DFT results

Within r²SCAN, GeMn9Nb5Sn4Ti [I-4] is found to have an E_f of -0.1 eV per atom.
Within r²SCAN, CsSrI3 [Pnma] is found to have an E_f of -1.9 eV per atom.
Within r²SCAN, P2Se8Sr3 [P1] is found to have an E_f of -1.2 eV per atom.
La3PtRh2 [R-3] was studied in r²SCAN, where its E_f equals -1.0 eV per atom.
Within r²SCAN, N2O3Ti4 [P4/nmm] is found to have an E_f of -2.6 eV per atom.
Ga2O4SeTi [P1] was studied in r2SCAN+U+rVV10, where its E_f equals -2.2 eV per atom.
As2O3 [Cc] was studied in HSE06+D3, where its E_f equals -1.2 eV per atom. Experiment gives As2O3 (phase not stated) a formation enthalpy of -157 kcal/mol (298 K).
Within r²SCAN, C2CrGe2Mn4V [Amm2] is found to have an E_f of -0.2 eV per atom.
CoCuMgNiSe4 [P6_3/mmc] was studied in r2SCAN+rVV10, where its E_f equals -0.5 eV per atom.
IrSbP [P21/c] was studied in r²SCAN, where its E_f equals -0.6 eV per atom.
Within r²SCAN, Ag6BaF24K4 [I4] is found to have an E_f of -1.9 eV per atom.
Within r2SCAN+U+rVV10, I6Mn2V [Pnnm] is found to have an E_f of -0.8 eV per atom.
FeGe4La2 [Amm2] was studied in r²SCAN, where its E_f equals -0.6 eV per atom.
Within r²SCAN, AlAu2Ca [Pnma] is found to have an E_f of -0.7 eV per atom.
PdZrF8 [C2/c] was studied in r2SCAN+rVV10, where its E_f equals -2.7 eV per atom.
GeIr2O6 [P2/c] was studied in r²SCAN, where its E_f equals -1.2 eV per atom.
Within r²SCAN, MnCoNi3Be2Si [P4/nmm] is found to have an E_f of -0.4 eV per atom.
Within r²SCAN, Fe2Al2Si3 [Im-3m] is found to have an E_f of 0.0 eV per atom.
Within r²SCAN, CaCoGe [P4/nmm] is found to have an E_f of -0.4 eV per atom.
NiFe2O4 [P4122] was studied in HSE, where its E_f equals -1.7 eV per atom. As measured, NiFe2O4 (trevorite, Fd-3m) has a formation enthalpy of -1070.5 kJ/mol (298 K).
Within r2SCAN+rVV10, Pd2SnBi2 [Pnnm] is found to have an E_f of -0.3 eV per atom.
Within r2SCAN+rVV10, AsAu2PZr [P2_1/m] is found to have an E_f of -0.6 eV per atom.
Within r2SCAN+rVV10, Bi2O3 [P-42_1c] is found to have an E_f of -1.3 eV per atom. Experimentally, Bi2O3 (P21/c) has a formation enthalpy of -573.9 kJ/mol, or -1.19 eV/atom.
MgSb5 [P-3m1] was studied in r2SCAN+rVV10, where its E_f equals -0.1 eV per atom.
Within r2SCAN+rVV10, FeP6Si2 [P1] (NM calculation) is found to have an E_f of -0.2 eV per atom.
Within r2SCAN+rVV10, In7P5S3 [R3m] is found to have an E_f of -0.5 eV per atom.
Within r²SCAN, Mo3N4Tc [P6_3mc] is found to have an E_f of -0.4 eV per atom.
BaLaNbO6Ti [Fdd2] was studied in GGA-PBEsol, where its E_f equals -3.1 eV per atom.
Al6Fe3MoSi2 [C222] was studied in r²SCAN, where its E_f equals -0.2 eV per atom.
Within r2SCAN+rVV10, Sn2Sb2O5 [C2221] is found to have an E_f of -1.5 eV per atom.
Within r2SCAN+U, Cr4NbNi3O12 [R3] is found to have an E_f of -2.1 eV per atom.
InMn2SnTi4 [P-4m2] was studied in r²SCAN, where its E_f equals -0.2 eV per atom.